{"formula": "Ca2Mn2CuNiAs4", "sg": "I212121", "xc": "N12", "remark": "doubtful: it includes the strain energy of another functional's geometry", "ΔE_mix vs. P-4m2 Ca2Cu3NiAs4 and P-4m2 Ca2Mn3NiAs4 [meV/atom]": -39.51}